| Compound | Space group | System | Theory | Result |
|---|---|---|---|---|
| CdTi2Mo intermetallic | P4/mmm | - | LAK | energy of formation -0.07 eV per atom |
| titanite-type CaGe2O5 | C2/c | sheared by +5.4% between the [100] and [010] axes | PET-MAD-S 1.6 (machine-learned potential) | energy relative to the unstrained cell 6.001 meV/atom; shear stress 3.141 GPa |